{"compound": "amorphous SiO2 of ordinary density, built by bond switching", "system": "one triplet O2 molecule", "method": "transition-state theory on PBE0-D3(BJ) on r2SCAN+rVV10 geometries", "remark": "the same calculation in r2SCAN+rVV10 missed its lab check on average over such films; the glass is a bond-switching model; the search can miss sites where the gas takes an electron or reacts; uncertain by an order of magnitude or more; this model of silica is too open, and so too permeable", "log10 of the permeability coefficient in mol/(m·s·Pa) at infinite dilution and 25 °C, median over 5 simulation cells": -27.0, "log10 of the permeability coefficient in mol/(m·s·Pa) at infinite dilution and 200 °C, median over 5 simulation cells": -22.7, "log10 of the permeability coefficient in mol/(m·s·Pa) at infinite dilution and 400 °C, median over 5 simulation cells": -20.5, "log10 of the permeability coefficient in mol/(m·s·Pa) at infinite dilution and 900 °C, median over 5 simulation cells": -18.1}